formula	case	theory	remark	result
a parallel bilayer of HfS2 in AbC BcA stacking	sites lettered from the bottom, anions in capitals	rev-vdW-DF2	not checked against measurements	rigid-layer shear mode frequency 10.0 cm⁻¹; layer-breathing phonon frequency with the layers treated as rigid 30.6 cm⁻¹
a bilayer of α-In2Se3-type Ga2Se3 (fourfold side up) on α-In2Se3-type Ga2Se3 (fourfold side down) in AbBcA CaBbC stacking	sites lettered from the bottom, anions in capitals	r2SCAN+rVV10	not checked against measurements; rough, as the fitted sliding curve is poor	rigid-layer shear mode frequency 11.4 cm⁻¹